Calculated properties

## S substituting for Si at the (131) twin boundary in C54 TiSi2, 1.37 solute atoms per nm², with a the shortest axis and c the longest
r2SCAN meta-GGA results
remark: not checked against measurements
segregation energy from the same sort of site in bulk TiSi2 (negative if bound) (most stable site): -0.26 eV